Q: What does r2SCAN give for La$_8$ZnSi$_2$ in C2/m?
A: The magnetisation is 0.022 T and the spin polarisation at Fermi level is -3 %.

Task: estimate the r²SCAN+rVV10 result for Ca4AsI5 in C2/m.
Answer: volume 35.7 Å³/atom

Q: What does r2SCAN give for Ba$_2$AgSi$_3$ in Fddd?
A: The field gradient Vzz (Ag) is 19.4 ×10²¹ V/m² and the field gradient's asymmetry (Ag) is 0.03.

Task: estimate the r²SCAN+rVV10 result for Cs$_2$Cd$_3$Te$_4$ in Ibam.
Answer: elastic constant (C44) 11.9 GPa, elastic constant (C55) 9.7 GPa and elastic constant (C66) 13.0 GPa

Q: What does r2SCAN give for Sc3MgRu2 in P4/mmm?
A: The interband ε2 (0.5 eV) is 69, the interband ε2 (0.75 eV) is 38, the interband ε2 (1 eV) is 16, the interband ε2 (1.25 eV) is 16, the interband ε2 (1.5 eV) is 16 and the interband ε2 (2 eV) is 15.

Task: estimate the HSE06 result for Mn3CrO8 in R-3m.
Answer: calculated band gap 2.10 eV

Q: What does r²SCAN+rVV10 give for Ag$_3$As$_{11}$ in Cm?
A: The hole mass (at 8° from c) is 0.25 m_e, the hole mass (at 8° from the normal to the bc plane) is 0.61 m_e and the hole mass (along b) is 1.0 m_e.

Q: What does r²SCAN+rVV10 give for PdTeI$_6$ in C2/m?
A: The volume is 39.5 Å³/atom.

Task: estimate the r²SCAN+rVV10 result for RbPrSiTe$_4$ in P2$_1$/m.
Answer: energy of formation -1.01 eV/atom

Task: estimate the r2SCAN result for AuAsF$_6$ in C2/c.
Answer: distance to the next valence band 0.00 eV

Task: estimate the r2SCAN result for La$_2$NiSiN in P2$_1$/m.
Answer: reflectance (450 nm) 37 %, reflectance (550 nm) 38 %, reflectance (633 nm) 36 % and reflectance (650 nm) 37 %

Task: estimate the r²SCAN+rVV10 result for PbIn$_6$Cl$_8$ in R$\bar{3}$.
Answer: volume 31.8 Å³/atom

Q: What does r²SCAN+U give for NpPO$_4$ in P2$_1$/c?
A: The mean Bader basin volume (Np) is 17.9 Å³, the mean Bader basin volume (P) is 2.7 Å³ and the mean Bader basin volume (O) is 13.7 Å³.

Q: What does r2SCAN give for Ca$_2$ScIr$_4$Ge$_3$ in P$\bar{4}$m2?
A: The quadrupole coupling size (Sc) is 5.36 MHz and the highest NQR line (Sc) is 1.15 MHz.

Task: estimate the r²SCAN+rVV10 result for Cs$_2$CaAg$_2$(SCN)$_6$·2H$_2$O in P2$_1$/c.
Answer: energy of formation -0.47 eV/atom

Task: estimate the r²SCAN+rVV10 result for Tl3OsCl7 in Cm.
Answer: energy of formation -0.96 eV/atom

Task: estimate the r²SCAN+U result for Sr3MnSnO7 in I4mm.
Answer: sizes of spin moments (with spin-orbit coupling, Mn) 2.58 μB

Task: estimate the HSE06 result for Ca$_3$Er$_2$UN$_6$ in C2/m (remark: 4f levels left out).
Answer: calculated band gap 2.76 eV

Q: What does HSE06 give for BaBiS$_3$ in P2$_1$2$_1$2$_1$?
A: The calculated band gap is 1.47 eV.

Q: What does r2SCAN give for RhSnS in P2$_1$/c?
A: The hole mass (at 13° from [10−1]) is 0.40 m_e, the hole mass (along b) is 0.41 m_e and the hole mass (at 13° from [101]) is 0.48 m_e.

Q: What does r2SCAN give for MnU$_2$N$_3$ in Immm?
A: The net moment is 0.26 μB/atom.

Q: What does r²SCAN+U give for FeW(PO$_4$)$_2$ in P2$_1$/m?
A: The bulk over shear modulus is 1.60, the longitudinal sound speed is 4.61 km/s, the transverse sound speed is 2.69 km/s, the mean sound speed is 2.98 km/s, the Debye temperature is 388 K and the minimum lattice thermal conductivity is 1.1 W/(m K).

Q: What does r2SCAN give for KDy(CO3)2 in C2/c?
A: The electron mass (at 3° from the normal to the bc plane) is 0.97 m_e, the electron mass (along b) is 1.0 m_e and the electron mass (at 3° from c) is 2.7 m_e.

Q: What does r²SCAN+rVV10 give for SrBi$_2$Ta$_2$O$_9$ in Cmc2$_1$?
A: The mean electron mass is 0.98 m_e.

Task: estimate the r2SCAN result for Hf$_2$Nb$_2$Zn in I4/mmm.
Answer: nearest neighbours (Nb–Nb) 2.80 Å and nearest neighbours (Hf–Zn) 2.90 Å

Q: What does r2SCAN give for LaRu4P4 in P4/mmm?
A: The volume is 17.9 Å³/atom.

Task: estimate the r2SCAN result for the 121Sb Mössbauer parameters of CaNi$_2$Sb$_2$ in P4/nmm.
Answer: mean isomer shift against InSb 1.08 mm/s

Task: estimate the HSE06 result for BaLaAgSe2S in Cmcm.
Answer: calculated band gap 2.31 eV

Q: What does r2SCAN give for LaPt2Ge2 in P21/m?
A: The energy of formation is -1.03 eV/atom.

Q: What does r²SCAN+rVV10 give for C7H10FN3O3S in P-1?
A: The electron density of states mass is 11 m_e, the effective density of conduction states at 300 K is 9e+20 per cm³, the distance to the next conduction band is 0.15 eV, the hole mass is 2.6 m_e, the hole density of states mass is 3.7 m_e and the effective density of valence states at 300 K is 1.8e+20 per cm³.

Q: What does r2SCAN give for KCuZrS$_3$ in Cmcm?
A: The electron density of states mass is 3.0 m_e, the effective density of conduction states at 300 K is 1.3e+20 per cm³, the distance to the next conduction band is 0.00 eV, the hole mass is 0.69 m_e, the hole density of states mass is 1.3 m_e and the effective density of valence states at 300 K is 3.9e+19 per cm³.

Task: estimate the r2SCAN result for Ru$_5$GaAl$_6$ in Immm.
Answer: mean Bader basin volume (Ru) 22.9 Å³, mean Bader basin volume (Ga) 15.7 Å³ and mean Bader basin volume (Al) 5.3 Å³